r2SCAN+rVV10 predicts that the ligand transfer F* + SiHCl(CH3)2 → Cl* + SiHF(CH3)2, which hands Cl to a top La atom (originally bonded to 9 F) on LaF3(0001) (1.33 nm² cell) has a Cl-La separation at the saddle point (bond formed in the reaction) of 3.03 angstrom, a Si-F separation at the saddle point (bond formed in the reaction) of 1.91 angstrom, a silicon-chlorine distance in the transition-state geometry, for the bond that breaks of 2.25 angstrom, a fluorine-lanthanum distance in the transition-state geometry, for the bond that breaks of 2.56 angstrom and a lower limit of the imaginary vibrational frequency at the transition state of 81 cm⁻¹.